Computed values

compound & space group & case & functional & theoretical band gap [eV] & expt. \\
\hline
Au & - & at a pressure of 4 GPa & PW91 & 0.00 & Au (Fm-3m) at ambient pressure: band gap = 0 eV (a metal, no gap) \\
CdHgSTe & P3m1 & uniaxially strained by +1.2% along [0001] & PBEsol & 0.00 & - \\